First-principles data

Compound & System & Method & Result \\
\hline
SiF₃-OSi(OSiH₃)₃ in an aqueous medium & before any attack on the bond shown by the dash & B3LYP-D4/C-PCM & Si(central)–O(leaving) bond length 1.575 angstrom \\
Si(NH₂)(OCH₃)₂(CH₂CH₂CH₃)···Si(NH₂)₃(OCH₃) product complex formed from Si(OCH₃)₃(CH₂CH₂CH₃) and Si(NH₂)₄ in the gas phase & singlet; second reactant: a molecular model of an amino group; surface modeled: silicon nitride & ωB97X-D3(BJ) & r(Si–O) for the bond made in the reaction 1.66 angstrom; Mayer bond order of the Si–O bond formed in the reaction 1.05 \\
first transition state for hydrolysis of the Si-O bond of the SiO₂ cluster model Si(OH)₃-OSiH₃ in aqueous solution & 1 further explicit water, in pure water, associative path; at this point: Si-O forms & B3LYP-D4/C-PCM & Si(central)–O(leaving) bond length 1.692 angstrom; imaginary frequency magnitude 105 1/cm; length of the partially formed Si-O bond 1.954 angstrom; ∠(incoming group···central atom–leaving group) 81 deg \\
the first intermediate in the aqueous cleavage of the Si-O bond of SiF3-OB(OH)3⁻ (a cluster model of borosilicate glass) by water (helped by H3PO4) & 3 further explicit waters, etchant at 1 mol/L, associative path; at this point: adduct & B3LYP-D4/C-PCM & Si(central)–O(leaving) bond length 1.616 angstrom \\